3C-SiC (F-43m, no. 216), interstitial Cl (Cl_i), using elemental reference phases for the atomic chemical potentials by r2SCAN with HSE06 band edges (remark: a lower state may be missing; not checked against measurements) -> defect formation energy E^f for a mid-gap Fermi level 8.23 eV, q minimizing the formation energy E_f(q) at EF = Eg/2 above the VBM 1 e
zinc blende GaSb, H substitutional on Sb (H_Sb), using elemental reference phases for the atomic chemical potentials by hybrid DFT (HSE06) (remark: an unsure finite-size correction; not checked against measurements) -> defect formation energy E^f for a mid-gap Fermi level 2.81 eV, q minimizing the formation energy E_f(q) at EF = Eg/2 above the VBM -2 e, E_form at the VBM (q = +2) 2.61 eV, E_form at the VBM (q = 0) 2.92 eV, E_form at the VBM (q = -2) 3.69 eV
BN (F-43m, no. 216), interstitial H (H_i), using elemental reference phases for the atomic chemical potentials by hybrid DFT (HSE06) (remark: not checked against measurements) -> defect formation energy E^f for a mid-gap Fermi level 4.22 eV, q minimizing the formation energy E_f(q) at EF = Eg/2 above the VBM 1 e, E_form at the VBM (q = +1) 1.33 eV, E_form at the VBM (q = 0) 5.24 eV, E_form at the VBM (q = -1) 9.18 eV
Pb2ZrTiO6 (R3m, no. 160), Mo substitutional on Ti (Mo_Ti), using elemental reference phases for the atomic chemical potentials by hybrid DFT (HSE06) (remark: a hybrid suits this metal reservoir poorly; not checked against measurements) -> defect formation energy E^f for a mid-gap Fermi level 3.63 eV, q minimizing the formation energy E_f(q) at EF = Eg/2 above the VBM 2 e, E_form at the VBM (q = +2) -0.30 eV, E_form at the VBM (q = +1) 1.83 eV, E_form at the VBM (q = 0) 4.34 eV, E_form at the VBM (q = -1) 7.00 eV
ZnInGaO4 (R3m, no. 160), Cd substitutional on Ga (Cd_Ga), using elemental reference phases for the atomic chemical potentials by r2SCAN with HSE06 band edges (remark: not converged with the cell's size; not checked against measurements) -> defect formation energy E^f for a mid-gap Fermi level 3.71 eV, q minimizing the formation energy E_f(q) at EF = Eg/2 above the VBM -1 e
ferroelectric LiTaO3 (R3c, no. 161), interstitial Ni (Ni_i), using elemental reference phases for the atomic chemical potentials by r2SCAN with HSE06 band edges (remark: a lower state may be missing; not checked against measurements) -> defect formation energy E^f for a mid-gap Fermi level 0.18 eV, q minimizing the formation energy E_f(q) at EF = Eg/2 above the VBM 2 e
β-Si3N4, interstitial Mg (Mg_i), using elemental reference phases for the atomic chemical potentials by rev-vdW-DF2 with HSE06 band edges (remark: a lower state may be missing; not checked against measurements) -> defect formation energy E^f for a mid-gap Fermi level 2.10 eV, q minimizing the formation energy E_f(q) at EF = Eg/2 above the VBM 2 e
bixbyite In2O3, Pd substitutional on In (Pd_In), at the 8a Wyckoff position, CN = 6 (O), d_avg = 2.18 Å, Δμi = 0 for all exchanged species, referenced to the pure elements by hybrid DFT (HSE06) (remark: a hybrid suits this metal reservoir poorly; not checked against measurements) -> defect formation energy E^f for a mid-gap Fermi level 2.73 eV, q minimizing the formation energy E_f(q) at EF = Eg/2 above the VBM 1 e, E_form at the VBM (q = +1) 1.43 eV, E_form at the VBM (q = 0) 3.70 eV